Simulation summary

bare W(110) versus hydroxylated monoclinic ZrO2(-111), with 4.5 bridging OH per nm², initial uptake of tetrakis(dimethylamido)hafnium after the inhibitor butanal (100 Pa; a full layer wherever it stays), precursor at 10 Pa by transition-state theory on optB88-vdW//r2SCAN+rVV10 (no better than guessing on published processes) (remark: r2SCAN+rVV10 missed its lab check on sticking probabilities; first steps on ideal surfaces, not a film's selectivity; this approach missed its lab check on selectivity; uptake on W(110) may be too high; uptake on ZrO2 is rough) -> log10 of the uptake rate ratio of W(110) to ZrO₂ at 150 °C -16.1, log10 of the uptake rate ratio of W(110) to ZrO₂ at 250 °C -15.1, log10 of the uptake rate ratio of W(110) to ZrO₂ at 350 °C -14.3